Simulation summary

crystal, symmetry, functional, result
BaSrBi intermetallic, P4/nmm, r2SCAN+rVV10, bulk over shear modulus 1.46; longitudinal sound speed 2.98 km/s; transverse sound speed 1.78 km/s; mean sound speed 1.97 km/s; Debye temperature 169 K; minimum lattice thermal conductivity 0.30 W/(m K)
YHf₃ intermetallic, P6₃/mmc, r²SCAN, states at the Fermi level 0.73 per eV per atom